## Sr2ScPd7P3 (I-4m2, no. 119), Y-for-Sr substitution (YSr), 1-in-4 replacement
GGA-PBEsol results
mean density of states in a window of roughly ±0.4 eV centred on EF: 0.371 states/eV per atom

## Ta2NbMoSe8 (Imm2, no. 44), neutral interstitial Ta (Ta_i), supercell size: 24 atoms
r²SCAN results
remark: doubtful: the cells may differ in a second way, such as a distortion that only some of them made, so their differences needn't come from the stated change
mean density of states in a window of roughly ±0.4 eV centred on EF: 0.412 states/eV per atom

## La2Ir3CuAl4 (C222)
GGA-PBEsol results
mean density of states in a window of roughly ±0.4 eV centred on EF: 0.696 states/eV per atom

## NiCu3O6 (Cmmm, no. 65), H-for-O substitution (HO) (4-fold site), 1-in-18 replacement
r²SCAN results
remark: doubtful
mean density of states in a window of roughly ±0.4 eV centred on EF: 0.331 states/eV per atom
spin polarisation near the Fermi level: -20.16 %
cell spin magnetic moment: 8.005 μB
maximum local spin moment: 0.917 μB

## Cu2CrSnS4 (P-42m, no. 111)
N12 results
mean density of states in a window of roughly ±0.4 eV centred on EF: 0.441 states/eV per atom
spin polarisation near the Fermi level: 70.45 %
maximum local spin moment: 3.337 μB

## Ta3GaC (Cmcm, no. 63)
GGA-PBEsol results
mean density of states in a window of roughly ±0.4 eV centred on EF: 0.380 states/eV per atom

## V2WRh (P4/mmm)
vdW-DF results
mean density of states in a window of roughly ±0.4 eV centred on EF: 1.104 states/eV per atom

## SrMg2InGe (I4mm, no. 107)
r²SCAN results
mean density of states in a window of roughly ±0.4 eV centred on EF: 0.253 states/eV per atom

## infinite-layer CaCuO2, La-for-Ca substitution (LaCa), 1-in-8 replacement
r²SCAN results
mean density of states in a window of roughly ±0.4 eV centred on EF: 0.161 states/eV per atom

## Mo3Re2S10 (Cm, no. 8), neutral Mo monovacancy (VMo) (site 2 of 3), supercell size: 30 atoms
HSEsol+SOC results
remark: doubtful: the average over energy may be far from the value at the Fermi level itself, and can even change the other way
mean density of states in a window of roughly ±0.4 eV centred on EF: 0.130 states/eV per atom

## TiV3O8 (P1, no. 1), Fe-for-vanadium substitution (Fe_V) (site 1 of 3), 1-in-9 replacement
LDA results
mean density of states in a window of roughly ±0.4 eV centred on EF: 0.496 states/eV per atom
spin polarisation near the Fermi level: 36.21 %
cell spin magnetic moment: 10.65 μB
maximum local spin moment: 3.592 μB

## LaHfP2 (R-3m, no. 166), neutral P monovacancy (VP), supercell size: 28 atoms
MS-PBEl results
mean density of states in a window of roughly ±0.4 eV centred on EF: 0.377 states/eV per atom

## CrRu2Zn (P4/mmm, no. 123), Mg-for-Zn substitution (MgZn), dopant: Mg, 25%
LDA results
mean density of states in a window of roughly ±0.4 eV centred on EF: 0.865 states/eV per atom

## Zr2AuC (P21/m, no. 11), neutral C monovacancy (VC), supercell size: 32 atoms
GGA-PBEsol results
mean density of states in a window of roughly ±0.4 eV centred on EF: 0.618 states/eV per atom

## Ge3SiC (C2/m, no. 12), N-for-C substitution (NC), 1-in-6 replacement
GFN1-xTB (tight binding) results
mean density of states in a window of roughly ±0.4 eV centred on EF: 0.185 states/eV per atom

## TaNb2Mo9 (Immm, no. 71)
r²SCAN results
mean density of states in a window of roughly ±0.4 eV centred on EF: 0.492 states/eV per atom
G_VRH: 109.5 GPa
VRH-averaged elastic modulus E: 287.0 GPa
energy relative to the composition-weighted average of NbMo3 and TaMo3 in their Fm-3m forms: -0.101 meV atom⁻¹
VRH Poisson's ratio: 0.310
speed of sound (longitudinal, polycrystalline): 6.138 km/s